Formula  Symmetry  Functional  Volume [A^3/atom]
BeMn2O8  #164  rVV10  12.6